DFT results

When the transition state of the gas-phase protolysis Pt(CH3)2(CO)2 + HBr → Pt(CH3)Br(CO)2 + CH4 (singlet path) is calculated with ωB97X-D3(BJ), the interatomic distance R(Pt-C) of the cleaving bond is 2.24 Å, the Mayer bond order for the Pt-C bond being cleaved is 0.56, the interatomic distance R(H-Br) of the cleaving bond is 1.80 Å, the Mayer bond order for the H-Br bond being cleaved is 0.49, the Pt-Br distance (forming bond) is 3.05 Å and the Mayer bond order between the bond-forming Pt and Br atoms is 0.19. When the transition state of the gas-phase silylation Pt(CH3)2(cod) + Si2Cl6 → Pt(SiCl3)(CH3)(cod) + SiCl3CH3 (singlet path, step 1 of 2; cod: 1,5-cyclooctadiene) is calculated with ωB97X-D3(BJ), the Pt-C bond length (bond that breaks during the reaction) is 2.08 Å, the MBO(Pt–C) for the bond broken during the reaction is 0.99, the Si···Si separation for the bond broken by the reaction is 2.54 Å, the Mayer index for the Si–Si bond that undergoes scission is 0.73, the Pt–Si distance (bond formed in the reaction) is 2.36 Å and the MBO of the Pt–Si bond that forms in the reaction is 0.69. We ran ωB97X-D3(BJ) on the product complex of the gas-phase ligand exchange Pt(CH3)2(cod) + AlI3 → Pt(CH3)(cod)I + Al(CH3)I2 (singlet; cod: 1,5-cyclooctadiene) and found that its Pt-C bond length (bond that breaks during the reaction) is 5.19 Å, its MBO(Pt–C) for the bond broken during the reaction is 0.00, its Al-I bond length (bond that breaks during the reaction) is 2.58 Å, its MBO(Al–I) for the bond broken during the reaction is 0.76, its Pt–I distance (bond formed in the reaction) is 2.77 Å and its MBO of the Pt–I bond that forms in the reaction is 0.47.